Computed values

- non-crystalline InGaZnO4 formed by cooling at 270 kelvin per picosecond, O atom (bonded to 3 In and 1 Zn at 2.03 to 2.19 Å), quenched structure 7, no defects: HSE06 on r²SCAN geometries (remark: such values missed their lab check; a learned potential made the glass) quadrupole coupling C_Q of ¹⁷O -1.80 MHz